First-principles data

| crystal | symmetry | system | method | remark | ε(−1/−3) − Ev [eV] | pressure coefficient of the (-1/-3) transition level relative to the valence band maximum [meV/GPa] | pressure coefficient of the depth of the (-1/-3) charge transition level below the conduction band edge [meV/GPa] |
|---|---|---|---|---|---|---|---|
| HfSiO4 | I41/amd | vacancy of Hf next to interstitial H, in its lowest form at each charge | HSE06 | not checked against measurements | 1.91 | 14 | 10 |